DFT-r2SCAN predicts that Al1 As1 Ga1 N1 (space group Pmm2, orthorhombic) (Pmm2 atomic arrangement with 67% mixed pairs) has a density of states N(E) averaged over approximately E<sub>F</sub> ± 0.4 eV of 0.116 states/eV per atom and an E<sub>rel</sub> (reference: Pmm2 ordering, 44% unlike pairs) of -5.186 meV atom⁻¹. SOGGA gives Pt3 Ta2 (space group Cmcm, orthorhombic) a density of states N(E) averaged over approximately E<sub>F</sub> ± 0.2 eV of 0.829 states/eV per atom. DFT-PBEsol gives Cd2 Ge3 O8 (space group C2/m, monoclinic) a m<sub>e</sub>* of 0.23 m_0. DFT-PBEsol predicts that AgTeS2 (space group Pmn21) has a density of states N(E) averaged over approximately E<sub>F</sub> ± 0.2 eV of 0.240 states/eV per atom.